Simulation summary

Q: What does r2SCAN give for Ti2Pt9Au (P4/mmm)?
A: The reflectance at 450 nm is 67 %, the reflectance at 550 nm is 64 %, the reflectance at 633 nm is 64 % and the reflectance at 650 nm is 64 %.

Task: estimate the r2SCAN result for Ca3Pd4Si4 (Immm).
Answer: reflectance at 450 nm 52 %, reflectance at 550 nm 58 %, reflectance at 633 nm 56 % and reflectance at 650 nm 57 %